At the PBE0-D3(BJ)//ωB97X-D3(BJ) level, the DEA reaction of an isolated Sb(OH) molecule yielding Sb⁻ and neutral OH (remark: not checked against measurements) shows a thermochemical threshold energy at 0 K of 1.94 eV.
According to ωB97X-D3(BJ), gaseous BMe2(OH) (name: hydroxydimethylborane) has a zero-point energy of 2.525 eV.
At the r2SCAN+rVV10 level, the etch step *HfCl2 + *O + HF(g) + H2O(g) → *HfCl2-F + *O-H + H2O(g) (HF splitting its H-F bond over HfCl2 and O, with H2O as the proton's relay) on chlorinated m-HfO2(-111) with 2.3 terminal and 6.9 bridging Cl per nm² (at a site where one Hf atom starts bonded to O at 1.98, O at 2.03, O at 2.06, O at 2.17, O at 2.31, Cl at 2.42, Cl at 2.73 Å, 1.31 nm² cell) (remark: not checked against measurements; includes the strain of a crowded layer) shows a co-adsorption energy of both molecules before reaction (negative if bound) of -0.90 eV, a reaction energy (from the separated reactants to the separated products) of 0.91 eV, a reaction energy (from the separated reactants to the separated products, at the best site found) of -1.27 eV and a reaction energy (from the separated reactants to the adsorbed products, before desorption) of 0.16 eV.
According to r2SCAN, an O atom (bonded to 3 In and 1 Zn; 3.78 Å from the defect) at interstitial H (charge +1; as a hydroxyl; nearest metals Zn at 2.4 Å, In at 2.6 Å, In at 2.7 Å, Ga at 2.9 Å and In at 3.4 Å) in reduced-density amorphous InGaZnO4 (ρ = 5.53 g cm⁻³) (remark: not checked against measurements; a learned potential made the glass; includes a lasting rearrangement of the glass; without the cell's charged background, about 0.2 eV higher per unit of positive charge; with the core hole its sign may differ) has an initial-state O 1s binding-energy shift (relative to its element's mean in the defect-free film) of 0.25 eV and an initial-state O 1s binding-energy shift (relative to the same atom without the defect) of 0.00 eV.
At the RPBE//rev-vdW-DF2 level, the reaction Mo(PF)* → Mo* + PF* on Mo(110) shows an activation barrier from the adsorbed reactant of 0.76 eV.
At the DD-PBE0 level, N on O's site in amorphous In-Ga oxide (In:Ga = 3:1) (at an O site originally bonded to Ga at 1.85 Å, In at 2.17 Å, In at 2.31 Å, In at 2.32 Å, Fermi level at the conduction band minimum, against ½N2 and ½O2) (remark: a learned potential made the glass; not checked against measurements, and a related check on crystals missed; a single hole may be bound too weakly; one site in one model; includes a lasting rearrangement of the glass) shows a formation energy (charge 0) of 4.58 eV.
At the rev-vdW-DF2//r2SCAN+rVV10 level, the reaction MoCl5 → MoCl4* + Cl* (dissociative adsorption) on bare Si(100) showing the p(2×2) buckled-dimer structure (1.18 nm² cell) (remark: not checked against measurements; its electronic state is in doubt; other bonds change too) shows a reaction energy (from the separated reactants to the product) of -3.75 eV.
At the PBEsol ΔSCF on r2SCAN+rVV10 geometries level, an Al atom (in C2H5Al; bonded to C, and to 2 O of the surface) of the adsorbed product of the step O-H* + O-AlEt2* → (O)2AlEt* + C2H6 (earlier: AlEt3 monomer binds at O-H and loses Et as C2H6) on amorphous SiO2 with 4.1 OH per nm² (coverage 0.69 per nm²) (remark: its lab check passed, but had no case like this; one small patch, and a learned potential made the glass; the surface is metastable, as it has a lower form; its calibration, in a metal, may not carry over; the product may have lower forms) shows a core-level Al 2p3/2 binding energy (from the vacuum level of the adsorbate-free surface, calibrated to one measured line) of 80.45 eV.
At the r2SCAN level, interstitial O at the Σ5 (210)[001] symmetric tilt grain boundary in fcc Cu (one O atom per 0.14 nm² of boundary, pulled along its normal at 0 K with the lateral lattice held, 30-site bicrystal 3.6 Å across at its narrowest with boundaries 12 Å apart) (remark: a rearranged structure's, as it gave way in part first, so it may depend much on the loading steps) shows a mean lateral stress (at the highest normal stress, tension positive) of 7.4 GPa and a shear stress on the boundary plane (at the highest normal stress) of 0.0 GPa.
According to RPBE + Boltzmann transport with electron-phonon scattering, hcp lead [P63/mmc] (remark: the phonons aren't converged) has a phonon-limited resistivity at 295 K (along a) of 25.2 μΩ cm, a phonon-limited resistivity at 295 K (along c) of 22.2 μΩ cm, a phonon-limited resistivity at 295 K (from the conductivity's mean over directions) of 24.1 μΩ cm and an electron mean free path at 295 K, as ρλ over the phonon-limited resistivity of 3.77 nm.
According to r2SCAN, Mn_Rh at the ISF on the (111) plane in rhodium metal (Rh) [Fm-3m] (remark: this method missed its lab check) has a change in the fault energy per 1% of sites (estimated for a dilute random solution) of -9.9 mJ/m².
According to r2SCAN, an O atom (bonded to 4 In; 3.42 Å from the defect) at an O vacancy (charge 0; the missing O was bonded to 3 In and 1 Ga; nearest metals In at 1.8 Å, Ga at 1.9 Å, In at 2.6 Å, In at 3.4 Å and In at 3.6 Å) in amorphous InGaZnO_x (In/Ga/Zn molar ratio 2/1/1) (remark: not checked against measurements; a learned potential made the glass; with the core hole its sign may differ) has an initial-state O 1s binding-energy shift (relative to its element's mean in the defect-free film) of -0.08 eV and an initial-state O 1s binding-energy shift (relative to the same atom without the defect) of -0.02 eV.
According to TASK, V_Ge near the SiO2/Si0.75Ge0.25(001) interface with Si0.75Ge0.25 coherently strained to Si (7.7 Å into the Si0.75Ge0.25 from interface 1, at a site bonded to 1 Ge + 3 Si) (remark: one site in one model; one charge is only metastable; the same calculation in HSE06 missed its lab check) has a transition level above valence band of Si0.75Ge0.25 (+1/0) of -0.20 eV.
At the rev-vdW-DF2 level, the surface reaction CHCHCHCHC(a) → CHCHCH(a) + CHC(a) over Si-terminated PtSi(011) (axes b < a < c) (remark: this method missed its lab check; the surface itself rearranges) shows an activation barrier from the adsorbed reactant of 1.64 eV.
According to r2SCAN+rVV10, the band of the bend of CH bonded to two C and Hf (the 2nd highest in wavenumber of 5 such; 3 modes per cell) at the reacting site after the step N-H* + Hf(MeCp)2Me(OMe) → N-Hf(MeCp)2(OMe)* + CH4 on β-Si3N4(0001) with 6.0 NH2 and 6.0 NH per nm² (1.5 nm² cell) (remark: the product may have lower forms) has a share of the named motion in the band of 66 %.
According to transition-state theory on r2SCAN+rVV10, bis(ethylcyclopentadienyl)ruthenium adsorbed on a full inhibitor layer of aniline (bound by aniline + OH* → C6H6N* + H2O; 2.3 per nm²) on hydroxylated monoclinic ZrO2(-111), with 4.5 bridging OH per nm² (1.33 nm² cell, gas at 10 Pa) (remark: not checked against measurements; with estimated vibrations) has a log10 of the equilibrium fractional coverage by the intact molecule, ignoring reactions (250 °C) of -5.4.
According to ωB97X-D3(BJ), gaseous SiH3(hfac)⁺ (doublet, in loosely held pieces, cation of: (hexafluoroacetylacetonato)silane) has a shortest Si-H distance of 1.463 Å and a shortest Si-O distance of 1.710 Å.
According to r2SCAN+rVV10, N/Ge(100)-(2×1) (atomic adsorption, each dimer precovered with one OH and one H, all OH on one side of the row) (coverage 0.78 per nm²) (remark: the gap nearly closes, so it's sensitive to the cell and method; at best metastable, as a reacted form is lower in r2SCAN+rVV10; a bond of the surface opens) has a net Bader charge on the adsorbate of -1.26 e, a vacuum level shift on adsorption of 0.20 eV and a magnitude of the adsorbate's Hirshfeld spin moment of 0.49 μB.
According to r2SCAN+rVV10, wurtzite-type GaN with boron substituted on 16.7% of the cation sites ((0001) film at +1% biaxial strain, one quasi-random Ga40B8N48 cell, single domain) (remark: not checked against measurements; linear only in small strains; functionals disagree widely) has a piezoelectric constant e33 of -1.12 C/m².
According to ωB97X-D3(BJ), gaseous MoCp2(NH2) (name: amidobis(cyclopentadienyl)molybdenum) has a shortest Mo-C distance (center to ligand) of 2.263 Å, a longest Mo-C distance (center to ligand) of 2.313 Å, a Mo-N distance of 2.057 Å, a Cp-Mo-Cp angle of 146 degrees and a Cp-Mo-N angle of 107 degrees.
According to transition-state theory on RPBE//r2SCAN+rVV10, the reaction Cl* + H* → HCl (ligand's removal by adsorbed hydrogen; following HCl → Cl* + H*) on clean (0001) surface of Ru (1.01 nm² cell) (remark: not checked against measurements; the products lie above the transition state) has a log10 of the rate constant of crossing the barrier in s⁻¹ (100 °C) of -9.7, a log10 of the rate constant of crossing the barrier in s⁻¹ (200 °C) of -4.5, a log10 of the rate constant of crossing the barrier in s⁻¹ (300 °C) of -1.2 and a log10 of the rate constant of crossing the barrier in s⁻¹ (400 °C) of 1.2.
At the DD-PBE0 on HSE06 geometries level, Zn_Ga in monoclinic gallium(III) oxide (charge 0, spin 1/2, on the Ga site with 4 O at a mean 1.84 Å, about Cs symmetry) shows a net spin on all the Ga atoms of -0.02 electrons, a net spin on all the O atoms of 1.00 electrons and a net spin on all the Zn atoms of 0.01 electrons.
At the r2SCAN-D4//ωB97X-D3(BJ) level, the gas-phase dissociative electron attachment e⁻ + SiHClBr2 → SiHBr2 + Cl⁻ (remark: not checked against measurements) shows a thermochemical threshold energy at 0 K of 0.92 eV.
According to r2SCAN+rVV10, HF adsorbed on bare GaAs(110) (coverage 0.74 per nm², intact) has a deformation energy of the surface of 0.08 eV, a deformation energy of the adsorbate of 0.04 eV, an interaction energy of the deformed adsorbate and surface of -0.69 eV, a nonlocal dispersion term of the adsorption energy of -0.08 eV, a zero-point energy change on adsorption of 0.04 eV and a highest harmonic wavenumber of the adsorbate of 3196 cm-1.